Computed values

Q: What does r2SCAN+rVV10 give for LaYIn2Sc4Te4 in I4mm?
A: The theoretical bandgap energy is 0.00 eV.

Q: What does r²SCAN give for ZrInSi2 in P4/mmm?
A: The theoretical bandgap energy is 0.00 eV.